According to PBEsol + defect scattering theory, tetragonal diplatinum silicide [I4/mmm] (remark: not checked against measurements; spin-orbit coupling would change it) has a Δρ0 per at.% excess Pt, Si-vacancy-compensated, dilute limit of 7.86 micro-ohm cm.
According to PBEsol + defect scattering theory, PtSi [Pnma] (remark: not checked against measurements; the crystal distorts easily, so it may depend on the cell) has a Δρ0 per at.% excess Pt, Si-vacancy-compensated, dilute limit of 33.0 micro-ohm cm and a Δρ0 per at.% excess Si, Pt-vacancy-compensated, dilute limit of 73.4 micro-ohm cm.